{"formula": "LaGaZrO5", "sg": "C2/c, no. 15", "xc": "r2SCAN meta-GGA", "volume per atom [A^3/atom]": 14.0}